CuIn2GeO6 [P21] was studied in DFT (r2SCAN), where its density ρ equals 6.68 g/cm^3, its signed distance to the hull of all other phases (positive above) equals 23 meV/atom and its atomization energy per atom equals 4.57 eV atom⁻¹.
Fe2BaGeSe6 [No. 90] was studied in DFT (r2SCAN), where its density ρ equals 4.42 g/cm^3, its signed distance to the hull of all other phases (positive above) equals 18 meV/atom and its atomization energy per atom equals 3.84 eV atom⁻¹.
Within DFT (r2SCAN), InV2Ta [No. 123] is found to have a density ρ of 9.64 g/cm^3, a signed distance to the hull of all other phases (positive above) of 21 meV/atom, an atomization energy per atom of 5.02 eV atom⁻¹ and a density of states at the Fermi energy of 0.45 per eV per atom.
Ga2InLaO6 [No. 15] was studied in DFT (r2SCAN), where its density ρ equals 6.10 g/cm^3, its signed distance to the hull of all other phases (positive above) equals 3 meV/atom and its atomization energy per atom equals 5.39 eV atom⁻¹.
Within DFT (r2SCAN), Cr5B2 [No. 65] (ISPIN = 1) is found to have a density ρ of 6.98 g/cm^3, an atomization energy per atom of 4.38 eV atom⁻¹ and a density of states at the Fermi energy of 0.519 per eV per atom.
Within DFT (r2SCAN), NaTi2Ge2NOF18 [P-1] is found to have a density ρ of 3.04 g/cm^3, a signed distance to the hull of all other phases (positive above) of -13 meV/atom and an atomization energy per atom of 4.47 eV atom⁻¹.
Within r2SCAN+U, lanthanum manganese oxide [No. 185] is found to have a density ρ of 5.61 g/cm^3, a signed distance to the hull of all other phases (positive above) of 108 meV/atom and a density of states at the Fermi energy of 0.02 per eV per atom. In experiments on LaMnO3 (distorted perovskite, pseudocubic), the density is 6.89 g/cm³ (calculated from crystal structure).
Within r2SCAN+U, TiCrCuO4 [No. 20] is found to have a density ρ of 5.15 g/cm^3 and a signed distance to the hull of all other phases (positive above) of 250 meV/atom.
Within r2SCAN+rVV10, zirconium dicarbonate [No. 60] is found to have a density ρ of 2.77 g/cm^3, a signed distance to the hull of all other phases (positive above) of 37 meV/atom and an atomization energy per atom of 6.43 eV atom⁻¹.
Within DFT (r2SCAN), Li3AlN2 [Ia-3] is found to have a density ρ of 2.41 g/cm^3, a signed distance to the hull of all other phases (positive above) of -154 meV/atom and an atomization energy per atom of 3.98 eV atom⁻¹. As measured, it has a density of 2.33 g/cm³ (antifluorite type).
Within r2SCAN+U, Tc4MoW3Cu8O24 [No. 148] is found to have a density ρ of 7.55 g/cm^3 and a signed distance to the hull of all other phases (positive above) of 91 meV/atom.
Within r2SCAN+rVV10, V2TiS7 [No. 11] is found to have a density ρ of 3.38 g/cm^3, a signed distance to the hull of all other phases (positive above) of 26 meV/atom, an atomization energy per atom of 4.71 eV atom⁻¹ and a density of states at the Fermi energy of 0.24 per eV per atom.
Mo2Ta2C3 [No. 139] was studied in DFT (r2SCAN), where its density ρ equals 11.82 g/cm^3, its atomization energy per atom equals 7.56 eV atom⁻¹ and its density of states at the Fermi energy equals 0.338 per eV per atom.
Nb3SrNaTe3O18 [No. 164] was studied in DFT (PBEsol), where its density ρ equals 5.03 g/cm^3 and its signed distance to the hull of all other phases (positive above) equals 48 meV/atom.
Within DFT (r2SCAN), KCs5AsI3 [No. 11] is found to have a density ρ of 3.58 g/cm^3, a signed distance to the hull of all other phases (positive above) of 20 meV/atom and an atomization energy per atom of 2.32 eV atom⁻¹.
Within r2SCAN+rVV10, Ta2Se5 [R-3m] is found to have a density ρ of 8.04 g/cm^3, a signed distance to the hull of all other phases (positive above) of 245 meV/atom, an atomization energy per atom of 4.91 eV atom⁻¹ and a density of states at the Fermi energy of 0.60 per eV per atom.
Within r2SCAN+rVV10, KFr2Sb [No. 31] is found to have a density ρ of 5.49 g/cm^3.
Within DFT (r2SCAN), Co2Mn2Si [No. 166] is found to have a density ρ of 7.35 g/cm^3, a signed distance to the hull of all other phases (positive above) of 115 meV/atom, an atomization energy per atom of 4.41 eV atom⁻¹ and a density of states at the Fermi energy of 0.40 per eV per atom.
Within DFT (r2SCAN), TaTiAlO6 [No. 18] is found to have a density ρ of 6.44 g/cm^3, a signed distance to the hull of all other phases (positive above) of 8 meV/atom and an atomization energy per atom of 6.92 eV atom⁻¹.
MoV [No. 221] was studied in DFT (PBEsol), where its density ρ equals 8.71 g/cm^3, its signed distance to the hull of all other phases (positive above) equals -1 meV/atom and its density of states at the Fermi energy equals 0.61 per eV per atom.
Within r2SCAN+U, MoGaNa2O4 [No. 166] is found to have a density ρ of 5.26 g/cm^3 and a signed distance to the hull of all other phases (positive above) of 25 meV/atom.
UAgSmO5 [No. 14] was studied in r2SCAN+rVV10, where its density ρ equals 8.30 g/cm^3 and its signed distance to the hull of all other phases (positive above) equals 21 meV/atom.
AlNiAsSe [No. 164] was studied in r2SCAN+rVV10, where its density ρ equals 5.36 g/cm^3, its signed distance to the hull of all other phases (positive above) equals 137 meV/atom, its atomization energy per atom equals 4.12 eV atom⁻¹ and its density of states at the Fermi energy equals 0.26 per eV per atom.
Ga2Fe5MnN8 [No. 111] was studied in DFT (r2SCAN), where its density ρ equals 5.47 g/cm^3, its atomization energy per atom equals 4.68 eV atom⁻¹ and its density of states at the Fermi energy equals 0.206 per eV per atom.
Within DFT (r2SCAN), IrRuO3 [No. 2] is found to have a density ρ of 10.29 g/cm^3, a signed distance to the hull of all other phases (positive above) of 75 meV/atom, an atomization energy per atom of 5.32 eV atom⁻¹ and a density of states at the Fermi energy of 0.37 per eV per atom.
Within r2SCAN+U+rVV10, ZrFeF7 [No. 70] is found to have a density ρ of 4.06 g/cm^3 and a signed distance to the hull of all other phases (positive above) of 24 meV/atom.
Zn4MoN4 [P-421m] was studied in DFT (r2SCAN), where its density ρ equals 6.15 g/cm^3, its signed distance to the hull of all other phases (positive above) equals 49 meV/atom, its atomization energy per atom equals 3.68 eV atom⁻¹ and its density of states at the Fermi energy equals 0.05 per eV per atom.
Within r2SCAN+rVV10, BiCd4KAs4 [No. 10] is found to have a density ρ of 6.54 g/cm^3, an atomization energy per atom of 2.34 eV atom⁻¹ and a density of states at the Fermi energy of 0.005 per eV per atom.
Within DFT (r2SCAN), strontium sulphate [No. 121] is found to have a density ρ of 3.56 g/cm^3 and an atomization energy per atom of 5.09 eV atom⁻¹. Experiment gives SrSO4 (celestite, Pnma) a density of 4 g/cm³ (specific gravity, rounded).
Within r2SCAN+rVV10, Mn3CoSb5 [C2221] is found to have a density ρ of 7.39 g/cm^3, a signed distance to the hull of all other phases (positive above) of 60 meV/atom, an atomization energy per atom of 3.41 eV atom⁻¹ and a density of states at the Fermi energy of 0.35 per eV per atom.
NbZrGe [No. 139] was studied in DFT (r2SCAN), where its density ρ equals 7.63 g/cm^3, its signed distance to the hull of all other phases (positive above) equals -62 meV/atom, its atomization energy per atom equals 6.11 eV atom⁻¹ and its density of states at the Fermi energy equals 0.45 per eV per atom.
Ca3ScAlSb4 [Pnma] was studied in r2SCAN+rVV10, where its density ρ equals 4.39 g/cm^3, its signed distance to the hull of all other phases (positive above) equals 48 meV/atom and its atomization energy per atom equals 3.86 eV atom⁻¹.